r²SCAN+SOC gives mobile electrons in Ba2NCl (space group R-3m) (remark: The undoped crystal's own electrons and holes change the coefficient by 10 μV/K or more up to 10¹⁸ per cm³ at 900 K, and the second set's often at heavier doping and lower temperature too. Those values hang on the gap, and on giving electrons and holes the same relaxation time. r2SCAN usually makes a gap too narrow. HSE06 gives these bands a gap of 1.88 eV) a Seebeck coefficient (1e+18 cm⁻³ doping, 300 K) of -530 uV/K, a Seebeck coefficient (1e+19 cm⁻³ doping, 300 K) of -334 uV/K, a Seebeck coefficient (1e+20 cm⁻³ doping, 300 K) of -152 uV/K and a Seebeck coefficient (1e+21 cm⁻³ doping, 300 K) of -41 uV/K.
DFT-r2SCAN gives RbNbF6 (rubidium hexafluoroniobate(V)) (space group R-3) (remark: without LO-TO splitting) a maximum zone-center phonon frequency (no LO-TO splitting) of 669 1/cm.